First-principles data

## SiMe3Cl adsorbed on bare amorphous HfO2, coverage 0.84 per nm², intact
r2SCAN+rVV10 results
remark: one small patch, and a learned potential made the glass; at best metastable, as a reacted form is lower in r2SCAN+rVV10
shortest bond from adsorbate Cl to surface Hf: 2.67 Å
largest Si-Cl bond length change, adsorbed minus free molecule: 0.089 Å
largest Si-C bond length change, adsorbed minus free molecule: -0.015 Å

## bare monoclinic ZrO2(001), ordered monolayer of the amine C4H11N (R-NH2 → RNH2*, R = butyl), 3.73 molecules per nm², 1 per cell
rev-vdW-DF2 results
remark: this kind of calculation missed its lab check; such changes were mostly too negative; the surface may rebuild to a lower form
work function shift ΔΦ on coating (vacuum-level step, excluding band bending): -2.35 eV

## 4H-silicon carbide, complex formed by Ga at the Si position and a H interstitial, at a cubic (k) Si lattice site, total spin moment 1 μB in the -1 charge state and 0 μB in the -2 charge state
HISS results
remark: one charge is never the lowest (negative U); the pair isn't bound at some charges; this method missed its lab check
E(2-/-) - E_VBM: 1.91 eV
E_CBM - E(2-/-): 1.77 eV

## α-quartz silicon dioxide, complex formed by P at the Si position and a H interstitial, spin-polarized, total moment 1 μB at charge state +1 and 0 μB at charge state 0, not the lowest-energy structure but a metastable one at charge state +1
DFT-r2SCAN results
remark: one charge is never the lowest (negative U); from an extrapolated curve; such values missed their lab check
reorganisation energy λ for q = +1, starting at the q = 0 equilibrium geometry: 2.36 eV

## theta-aluminum oxide, complex formed by F at the O position and F at the O position, charge -1, spin 1/2, on the O site with 3 Al at a mean 1.83 Å and the O site with 3 Al at a mean 1.79 Å, about C1 symmetry, nucleus: Al with 3 O at 1.79 to 1.85 Å and 1 Al at 2.46 Å, 2.46 Å from the atom with the most spin
DFT-HSE06 results
remark: the isotropic part lacks core polarization
isotropic component of the aluminum-27 hyperfine interaction: 266 MHz
b(²⁷Al) = (A∥ − A_iso)/2: 20.2 MHz

## H-covered InN(000-1), reaction GaH(g) + H* → GaH2* (insertion in a surface bond) at a surface N atom, H on three top atoms in four, 1.30 nm² cell
rev-vdW-DF2//r2SCAN+rVV10 results
remark: not checked against measurements
adsorption energy before reaction, E(adsorbed) − E(separated): -1.41 eV
reaction energy relative to the separated reactants: -1.24 eV

## β-gallium(III) oxide, vanadium at the Ga position, Ga sublattice position coordinated by 4 O atoms, mean separation 1.84 Å, total spin magnetization 0 μB (charge state +2), 1 μB (charge state +1), metastable state of the +1 defect
HISS + one-dimensional multiphonon theory with HSE06 coupling results
remark: the host also self-traps holes; the repulsion is overstated; such values missed their lab check badly, and real capture can be far faster
direct MPE hole capture cross section at 300 K (initial charge +1): 9.2e-22 cm²

## TaN(100) (cubic, clean, distorted), surface Ta atom (bonded to 4 N, and to C of the adsorbate; 0.7 Å below the adsorbate-free surface's top heavy atom; one of 2 alike) beside reacted CF2 (split into C (on N and Ta) and 2 × F (on Ta)), surface concentration Γ = 0.65 nm⁻²
RPBE ΔSCF on r2SCAN+rVV10 geometries results
remark: its lab check passed, but had no case like this; the thin slab distorts; the surface is metastable, as it has a lower form; the slab is probably too thin, so it may be 0.4 eV off; other products may be lower
Ta 4f7/2 core-level shift with respect to the substrate line: -0.43 eV

## ZrSSe (S-Zr-Se from the bottom) on SnS2 bilayer midway between AbC AbC and AbC BcA stacking, stacking notation starts at the bottom, capitals mark anions, common in-plane lattice imposed on the layers
optB86b-vdW results
remark: not checked against measurements
potential step ΔV (upper minus lower vacuum): 10.7 mV

## a-Ga-Zn-O (cation ratio Ga:Zn = 5:1), O atom (bonded to 2 Ga and 2 Zn at 1.81 to 2.25 Å), sample 8, generated by quenching, no defect introduced
r2SCAN with semicore states results
remark: such values missed their lab check; a learned potential made the glass; the sign means little, as η is near 1
nuclear quadrupole coupling constant C_Q of ¹⁷O: -2.80 MHz

## CCHCHCHCC(ads) → CCHCHCHC(ads) + C(ads) on mixed-terminated (Al/Ru) RuAl(110)
harmonic transition-state theory on RPBE//rev-vdW-DF2 results
log10 of the rate constant of the forward reaction in s⁻¹ at 200 °C: -2.6
log10 of the rate constant of the forward reaction in s⁻¹ at 300 °C: 0.0
log10 of the rate constant of the forward reaction in s⁻¹ at 400 °C: 1.8
log10 kb (s⁻¹ per site, unit coverages) at 300 °C: -4.0

## reaction Al(CH3CH(CH2)CH3)Cl* → AlCl* + CH3CH(CH2)CH3* on Al/Cu-terminated θ-CuAl2(101)
harmonic transition-state theory on optB88-vdW//rev-vdW-DF2 results
remark: the same calculation in rev-vdW-DF2 missed its lab check on barriers
log10 of the rate constant of the forward reaction in s⁻¹ at 200 °C: 4.8
log10 of the rate constant of the forward reaction in s⁻¹ at 300 °C: 6.2
log10 of the rate constant of the forward reaction in s⁻¹ at 400 °C: 7.1
log10 kb (s⁻¹ per site, unit coverages) at 300 °C: 7.4

## (CH3)3CNH2(ads) → CH3C(CH2)(CH3)NH2(ads) + H(ads) on acetylacetonate-covered Ir(111) (3.1 ligands/nm²), 1.61 nm² cell, acac: acetylacetonate
rev-vdW-DF2 results
remark: this method missed its lab check on clean surfaces' barriers; the layer has a lower arrangement that the search missed; the layer rearranges into a higher form than its reference, and a lower one may exist; the search may have missed a lower arrangement of the layer; the clean surface's cell may differ in width
ΔΔE_TS (covered − clean, each vs. gas phase): 1.16 eV

## amorphous In-Ga-Zn oxide (In:Ga:Zn = 3:2:1), O atom (bonded to 2 In and 1 Ga; 2.74 Å from the defect) at interstitial H (charge -1; as a hydroxyl; nearest metals Ga at 2.4 Å, Ga at 2.5 Å, In at 2.6 Å, In at 2.9 Å and Ga at 3.3 Å)
LAK on r2SCAN geometries results
remark: such values missed their lab check; a learned potential made the glass; metals trap two of the electrons, and in HSE06 such forms are almost never as stable as charge +1
nuclear quadrupole coupling constant C_Q of ¹⁷O: 5.03 MHz

## a shorted capacitor of polar (Pca21) ZrO2 (001) between Ta-ended TaN(111) electrodes, 8 cation planes thick, rock-salt TaN strained to fit the film, abrupt single-domain model, polarization counted from cubic fluorite
TASK on r2SCAN+rVV10 geometries results
remark: not checked against measurements; an electrode reconstructed
out-of-plane electric field in the film (negative when opposite to the polarization): 4.7 MV/cm

## clean Ge(100)-p(2×2) with buckled dimers, C atom (in CH3; bonded to 3 H, and to Ge of the surface; one of 2 alike) of the adsorbed product of the step InMe2* → InMe* + Me* (earlier: InMe3 dissociates at its bond to Me), surface concentration Γ = 0.78 nm⁻²
PBEsol ΔSCF on r2SCAN+rVV10 geometries results
remark: its lab check passed, but had no case like this; the product may have lower forms
BE(C 1s) relative to E_vac of the surface prior to adsorption (single-line experimental calibration): 288.64 eV

## cubic Y2O3 in Ia-3, Ni on Y's site, on the Y site with 6 O neighbours at a mean 2.28 Å, net spin 2 μB at charge -1 and 1 μB at charge -2, in a metastable form at charge -1
DD-r2SCAN results
remark: one vibration describes it poorly; a real capture probably passes through an excited state; the host also self-traps holes; from an extrapolated curve; such barriers missed their lab check, and real ones can be far lower
Marcus barrier for valence-band hole capture by the -2 charge state: 1.91 eV

## amorphous indium gallium zinc oxide with an atomic ratio of In:Ga:Zn = 1:2:1, O atom (bonded to 1 In and 2 Ga at 1.83 to 2.13 Å), sample 8, generated by quenching, no defect introduced
LAK on r2SCAN geometries results
remark: such values missed their lab check; a learned potential made the glass
nuclear quadrupole coupling constant C_Q of ¹⁷O: 5.41 MHz

## gaseous InCl2(iPr-amd), name: dichloro(N,N'-diisopropylacetamidinato)indium
binary-encounter-Bethe (BEB) theory on G0W0 levels//ωB97X-D3(BJ) results
remark: not checked against measurements
total ionisation cross section σ_ion for 10 eV electrons: 0.209 Å²
total ionisation cross section σ_ion for 12 eV electrons: 1.22 Å²
total ionisation cross section σ_ion for 15 eV electrons: 5.07 Å²
total ionisation cross section σ_ion for 20 eV electrons: 13.3 Å²
total ionisation cross section σ_ion for 30 eV electrons: 25.1 Å²
total ionisation cross section σ_ion for 50 eV electrons: 35.0 Å²

## amorphous In-Ga-Zn oxide (In:Ga:Zn = 5:1:6), O atom (bonded to 2 In, 1 Ga and 1 Zn; 2.85 Å from the defect) at an O vacancy with one H 2.7 Å away (charge -1; as H on metal; the missing O was bonded to 1 In and 3 Zn; the metals nearest to the vacant site are Zn at 1.6 Å, Zn at 1.8 Å, In at 2.0 Å, Zn at 2.2 Å and Zn at 3.1 Å)
HSE06 on r2SCAN geometries results
remark: such values missed their lab check; a learned potential made the glass; it may ionize in a larger cell; metals trap two of the electrons, and in HSE06 such forms are almost never as stable as charge +1
nuclear quadrupole coupling constant C_Q of ¹⁷O: 1.76 MHz

## h-BN in P63/mmc, Mg on B's site next to a vacancy of N, at the measured lattice, charge -1, spin 1/2, about Cs symmetry, nucleus: N with 3 B at 1.46 to 1.55 Å, 1.55 Å from the atom with the most spin, mean of 2 alike
DFT-HSE06 results
isotropic ¹⁴N hfcc: -1.58 MHz
nitrogen-14 anisotropic hyperfine parameter (A∥ − a)/2: 1.19 MHz
¹⁴N quadrupole coupling constant e²qQ/h: 1.15 MHz
η: 0.11
atomic spin population (Voronoi partitioning): 0.019 electrons
p-projected spin magnetization within the atom's PAW sphere: 0.007 electrons